Computed values

| Formula | Space group | Theory | Result |
|---|---|---|---|
| PdPt8B5 | C2/m | r²SCAN | electrons per atom (filled shells, Pd 4d) 9.3; band centre from the Fermi level (filled shells, Pd 4d) -2.50 eV; electrons per atom (filled shells, Pt 5d) 8.8; band centre from the Fermi level (filled shells, Pt 5d) -3.99 eV; electrons per atom (filled shells, B 2p) 2.5; band centre from the Fermi level (filled shells, B 2p) -5.27 eV |
| Y6SbAs2P3 | C2/m | r²SCAN | electrons per atom (filled shells, Y 4d) 1.9; electrons per atom (filled shells, Sb 5s) 1.5; band centre from the Fermi level (filled shells, Sb 5s) -8.95 eV; electrons per atom (filled shells, Sb 5p) 3.8; band centre from the Fermi level (filled shells, Sb 5p) -1.99 eV; electrons per atom (filled shells, As 4s) 1.5 |
| LaNiC | P-1 | r²SCAN | electrons per atom (filled shells, La 5d) 2.1; band centre from the Fermi level (filled shells, La 5d) -2.55 eV; electrons per atom (filled shells, La 4f) 0.2; band centre from the Fermi level (filled shells, La 4f) -1.94 eV; electrons per atom (filled shells, Ni 3d) 8.8; band centre from the Fermi level (filled shells, Ni 3d) -2.17 eV |
| Pd8Sn2S | Immm | r²SCAN | electrons per atom (filled shells, Pd 4d) 9.3; band centre from the Fermi level (filled shells, Pd 4d) -3.02 eV; electrons per atom (filled shells, Sn 5s) 1.3; band centre from the Fermi level (filled shells, Sn 5s) -8.28 eV; electrons per atom (filled shells, Sn 5p) 2.6; band centre from the Fermi level (filled shells, Sn 5p) -4.12 eV |